Task: estimate the PET-OMat-S (machine-learned potential) result for MgCoAs (Pnma) (remark: without LO-TO splitting).
Answer: highest phonon wavenumber at q = 0 (without LO–TO splitting) 285 cm⁻¹

Q: What does BEEF-vdW give for ZnZrHfMg (P4mm)?
A: The electronic density of states near the Fermi level (within about 0.4 eV) is 0.734 states/eV per atom.

Q: What does r2SCAN+rVV10 give for PdNiGe₂ (Pmn2₁)?
A: The calculated band-gap energy is 0.00 eV.

Task: estimate the SOGGA result for Fe9S8 (Fm-3m) (remark: doubtful).
Answer: electronic density of states near the Fermi level (within about 0.4 eV) 1.007 states/eV per atom, spin polarization near the Fermi level -54.94 % and largest on-site spin moment 1.108 μ_B

Task: estimate the PBEsol result for a (11-20)-oriented Cu₆NiCo surface (R3m) (film 3.7 angstroms in thickness).
Answer: surface energy per unit area 2.13 J/m²

Task: estimate the OFR2 result for Al₂Ag₂STe₃ (C2).
Answer: volume per atom 27.4 Å³/atom

Q: What does PET-OMat-S (machine-learned potential) give for a (11-20)-oriented ScLuO₂ surface (R-3m) (film 3.5 angstroms in thickness)?
A: The surface energy per unit area is 0.93 J/m².

Task: estimate the GAM result for Zn₃Ni₂Pd (P4/mmm).
Answer: electronic density of states near the Fermi level (within about 0.2 eV) 0.334 states/eV per atom

Q: What does PBEsol give for ZnAg₄ (C2/m) (remark: without LO-TO splitting)?
A: The highest phonon wavenumber at q = 0 (without LO–TO splitting) is 171 cm⁻¹.

Task: estimate the BEEF-vdW result for a (111)-oriented Ru₆Nb₂B surface (Fm-3m) (film 18.2 angstroms in thickness) (remark: doubtful: it includes the strain energy of another functional's geometry).
Answer: surface energy per unit area 2.75 J/m²

Task: estimate the r²SCAN result for a neutral As-site vacancy (V_As) (next to 1 B) in Al₃B₂As₅ (Cm) (vs. pure elements, 30 atoms/cell).
Answer: defect formation enthalpy ΔH_f 3.56 eV

Task: estimate the rev-vdW-DF2 result for a Sn-on-Zr substitution (Sn_Zr) in AlZrSr₂O₆ (Fm-3m) (1-in-4 replacement).
Answer: electronic density of states near the Fermi level (within about 0.4 eV) 0.477 states/eV per atom